DFT results

- tetragonal tungsten(VI) oxide (100) (space group P4/ncc), 10.5 Å film: HSE calculated minimum direct band gap 2.767 eV; vs observed: bulk WO3 (P21/c): smallest direct gap = 3.5 eV (direct optical gap, photoelectrochemical)
- tetragonal zirconium oxysulfide (100) (space group P4/nmm), 7.2 Å film: rSCAN (remark: doubtful: it includes the strain energy of another functional's geometry) surface energy γ 1.0 J/m2
- HfZrO4 (HZO) (space group Cmmm), (010) slab, 10.4 Å film: GGA-PBE E_vac − E_VBM 6.9 eV
- ZrSeTe (space group P3m1): MACE-MPA-0 (machine-learned potential) (remark: doubtful: it includes the strain energy of another functional's geometry) ΔE_f -1.1 eV per atom